formula & system & theory & remark & result \\
\hline
a-InGaZnO$_{4}$ (cooling rate 3 K/ps) & In atom (bonded to 6 O; 3.70 Å from the defect) at interstitial H (charge +1; as a hydroxyl; nearest metals Ga at 2.3 Å, In at 2.5 Å, In at 2.8 Å, In at 3.1 Å and Zn at 3.2 Å) & HSE06 on r2SCAN geometries & such values missed their lab check, which had only other elements; a learned potential made the glass & ¹¹⁵In nuclear quadrupole coupling constant (C_Q) 120 MHz \\
amorphous phase of In-Ga-Zn-O with 3:1:2 cation stoichiometry & In atom (bonded to 6 O at 2.09 to 2.38 Å), defect-free, quenched sample 6 & r2SCAN & such values missed their lab check, which had only other elements; a learned potential made the glass & ¹¹⁵In nuclear quadrupole coupling constant (C_Q) -275 MHz; EFG asymmetry parameter η 0.38 \\